Ir1 K1 Se2 (R3m, rhombohedral) was studied in PBEsol, where its θD from elastic constants equals 249.3 K. Al1 Rh2 Zn1 (P4/mmm, tetragonal) was studied in HSE06, where its θD from elastic constants equals 472.5 K.